Computed values

| formula | space group | theory | volume per atom [Å³ per atom] |
|---|---|---|---|
| LaCuSn | No. 216 | PET-OMAD-S (machine-learned potential) | 24.5 |
| NaCa₂SbO | No. 123 | PET-OMAD-S+D3(BJ) (machine-learned potential) | 19.7 |
| Sb₃Se₂ | No. 166 | GGA-PBEsol | 26.9 |
| ZrWGe₂Si₂ | No. 12 | r²SCAN | 15.9 |
| HfSn₂ | No. 63 | HISS | 22.4 |
| Bi2O2Te | I4/mmm | r2SCAN+D3(BJ) | 20.0 |
| Si₇C | No. 8 | r²SCAN | 17.4 |
| Nb₂Pd₃ | No. 71 | MACE-MPA-0 (machine-learned potential) | 16.1 |